Computed values

[rev-vdW-DF2//r2SCAN+rVV10] amorphous HfO2 with 6.7 F per nm², reaction Hf* + F* + Al(CH3)3(g) → Hf(CH3)* + AlF(CH3)2(g) at a top Hf atom (originally bonded to 5 F and 1 O), 1.19 nm² cell (remark: not checked against measurements; one patch of a glass that a learned potential made; the surface is metastable, as it has a lower form): reaction energy of the ligand's uptake = 0.17 eV
[rev-vdW-DF2//r2SCAN+rVV10] bare Cr2O3(01-12), reaction Cr* + Hhfac(g) → Cr(hfac)* + H* (on O) at a top Cr atom (originally bonded to 5 O), 1.32 nm² cell (remark: not checked against measurements): reaction energy of the ligand's uptake = -2.45 eV